Computed values

When the (10-11) surface of MnPd3O8 [R-3m] is calculated with r2SCAN, the ionization potential is 5.8 eV.
When the scandium gallium oxide Sc3Ga5O12 [#230] is calculated with GW (G0W0@r²SCAN), the computed band gap is 6.3 eV.
When Hf15SiO32 (101) [#1] (same facet, different termination) is calculated with r²SCAN+rVV10, the surface energy is 1.5 J/m2.
When the (110) surface of Y3PbC [Pm-3m] is calculated with r2SCAN, the work function is 2.7 eV.
We ran r2SCAN on dhcp lanthanum [#194] and found that its formation energy is 0.0 eV/atom.
When intermetallic Rh2CoSn (112) [#139] is calculated with r2SCAN, the work function is 4.7 eV.
When Dion–Jacobson phase CsSr2Nb3O10 is calculated with HSE06, the formation energy is -2.9 eV/atom.
We ran r2SCAN on the potassium copper sulfide KCu2S3 [#63] and found that its mass that the first step gives off as S is 3.7 %.
We ran the RPA on the bulk modulus (on r²SCAN's orbitals) on the zirconium titanium nitride Zr5TiN6 [#12] and found that its bulk modulus by the RPA is 264 GPa.
We ran r2SCAN on intermetallic TaOs3 [#221] and found that its volume is 15 Å³/atom.
We ran r²SCAN+rVV10 on the tin telluride Sn2Te3 [#166] and found that its formation energy is -0.2 eV/atom.
We ran HSE06 on AgHg2AlSe4 [I-42m] and found that its computed least direct gap is 0.99 eV.
When a (111) slab of zinc indium telluride Zn5In2Te8 [#3] is calculated with r²SCAN+rVV10 (remark: may be polar), the surface energy is 0.5 J/m2.
When ordered GeSe0.25S0.75 [#2] is calculated with HSE06, the computed band gap is 1.6 eV.
When the strontium lead manganese sulfide SrPbMnS4 [#43] is calculated with PBEsol+DMFT at 600 K, the magnetic ions' share of the states at the poorer edge of that gap is 4 %.
We ran G0W0 with the Bethe-Salpeter equation (from r²SCAN) on Li2ZrTeO6 [R3] and found that its energy of the lowest direct exciton by G0W0 and the Bethe-Salpeter equation is 5.15 eV and its computed binding energy of the exciton that the optical gap counts is 0.92 eV.